Calculated properties

one N atom replacing one O atom in a-InGaZnO$_4$ at a reduced density of 5.24 g/cm³, at an O site originally bonded to Ga at 1.82 Å, Zn at 1.90 Å, In at 2.11 Å, Fermi level at the conduction band minimum, against ½N2 and ½O2 | r²SCAN (remark: a learned potential made the glass; not checked against measurements, and a related check on crystals missed; one site in one model) | formation energy (charge +1): 5.99 eV
reaction TaF$_3$(OH)⁺(g) → TaF$_3$(g) + OH⁺(g) | ωB97M-V//ωB97X-D3(BJ) (remark: not checked against measurements) | dissociation energy at 0 K: 10.63 eV
amorphous oxide with a metal composition of In:Ga:Zn = 1:4:1, O atom (neighbours Ga at 1.86 Å (which has 4 O), Ga at 1.92 Å (5 O), In at 2.09 Å (5 O)), defect-free, quenched sample 2 | r²SCAN (remark: not checked against measurements; a learned potential made the glass) | initial-state O 1s binding-energy shift (relative to its element's mean in the defect-free film): 0.29 eV
gaseous MoHCl3 | r²SCAN-D4//ωB97X-D3(BJ) (remark: the singlet is spin-contaminated, so the true gap may be twice this) | energy of the singlet relative to the triplet: 42.8 kJ/mol
cubic gold (Fm$\bar{3}$m, no. 225), diffusion of interstitial hydrogen, no tunneling, under 1 bar of H2, as if the solution stayed dilute and no compound formed | PBEsol + harmonic transition-state theory on rescaled r²SCAN geometries and vibrations (remark: the same calculation in r2SCAN missed its lab check on activation energies) | log10 of the permeability in atoms/(m s) (100 °C): 8.8 | log10 of the permeability in atoms/(m s) (400 °C): 13.5 | log10 of the permeability in atoms/(m s) (800 °C): 15.8
adsorbed layer of Si atoms on Mo(111), 1.2 nm² cell | optB88-vdW//rev-vdW-DF2 | mean formation energy per adsorbate (0.8 per nm², against SiH4(g) and H2(g)): -1.71 eV | mean formation energy per adsorbate (5.8 per nm², against SiH4(g) and H2(g)): -1.87 eV | mean formation energy per adsorbate (6.7 per nm², against SiH4(g) and H2(g)): -1.67 eV | mean formation energy per adsorbate (8.3 per nm², against SiH4(g) and H2(g)): -1.40 eV | mean formation energy per adsorbate (11.6 per nm², against SiH4(g) and H2(g)): -1.10 eV | mean formation energy per adsorbate (14.1 per nm², against SiH4(g) and H2(g)): -0.94 eV
Ga–As bond cleavage in Ga(OH)$_2$(H$_2$O)-AsH$_2$ (a cluster model of GaAs) by OH⁻ in aqueous solution, 2 further explicit waters, etchant at 1 mol/L, hydrolysis | LC-ωPBE-D3(BJ)/SMD//B3LYP-D4 (remark: this method missed its lab check; the metal has fewer neighbors than in many solids, so may react far more easily than its film; the metal may hold too few waters; ωB97M-V's barriers on metals are below measured ones) | Gibbs energy barrier at 25 °C (largest rise from the reactants or any minimum reached first): 92.2 kJ/mol | log10 of the Eyring rate per bond in s⁻¹ (25 °C, 1 mol/L of etchant): -3.4
NH-precovered Ru(0001) (5.9 NH per nm²) with adsorbed RuO$_4$, 1.02 nm² cell | rev-vdW-DF2 (remark: this method missed its lab check on clean surfaces; an adsorbed state may be short-lived; it may split as it lands; a ligand has nearly left the adsorbed molecule) | change in adsorption energy from the clean surface (positive if weaker): 0.63 eV
amorphous Al$_2$O$_3$ with 7.2 OH/nm², reaction PH3 → PH2* + H* (with the H going to the surface's O), 1.11 nm² cell, gas at 10 Pa | transition-state theory on ωB97M-V//r²SCAN+rVV10 (remark: r2SCAN+rVV10 missed its lab check on sticking probabilities; includes a surface proton's move; one patch of a glass that a learned potential made; other bonds change too; the product can fall back, so it assumes a further step that takes 1 s; the slab has a lower form) | log10 of the net rate per site in s⁻¹, ignoring competing reactions (150 °C): -13.7 | log10 of the net rate per site in s⁻¹, ignoring competing reactions (250 °C): -13.1 | log10 of the net rate per site in s⁻¹, ignoring competing reactions (350 °C): -12.7 | log10 of the net rate per site in s⁻¹, ignoring competing reactions (450 °C): -12.4
hexagonal BaAu$_5$ (P6/mmm, no. 191), r2SCAN structure | HSE06 + Boltzmann transport with a constant relaxation time (remark: the same calculation in r2SCAN missed its lab check on Hall coefficients for a constant mean free path; a component's sign depends on the scattering that is assumed; so anisotropic that a polycrystal's value can lie far from the mean) | ordinary weak-field Hall coefficient at 295 K (negative if electron-like) (field along a): 0.445 ×10⁻¹⁰ m³/C | ordinary weak-field Hall coefficient at 295 K (negative if electron-like) (field along c): -3.19 ×10⁻¹⁰ m³/C | ordinary weak-field Hall coefficient at 295 K (negative if electron-like) (averaged over directions): -0.768 ×10⁻¹⁰ m³/C
aqueous-phase scission of the germanium–silicon bond in Ge(SiH$_3$)F$_2$-SiH$_3$ (a molecular model for SiGe) by the F⁻ ion, 3 further explicit waters, etchant at 1 mol/L, associative path | PBE0-D3(BJ)/SMD//B3LYP-D4 (remark: this method missed its lab check; B3LYP-D4 and ωB97M-V disagree, so the saddle may be misplaced; ωB97M-V's barriers for Ge and SiGe are far above those from measured etch rates) | Gibbs energy barrier at 25 °C (largest rise from the reactants or any minimum reached first): 136.6 kJ/mol | log10 of the Eyring rate per bond in s⁻¹ (25 °C, 1 mol/L of etchant): -11.1
Ga$_2$O$_3$ in the amorphous phase, O atom (bonded to 3 Ga; 3.63 Å from the defect) at an O vacancy holding two H (charge +2; as one H on metal and a hydroxyl; the missing O was bonded to 4 Ga; nearest metals Ga at 1.8 Å, Ga at 2.1 Å, Ga at 2.2 Å, Ga at 2.4 Å and Ga at 3.3 Å) | LAK on r²SCAN geometries (remark: such values missed their lab check; a learned potential made the glass) | quadrupole coupling C_Q of ¹⁷O: 5.01 MHz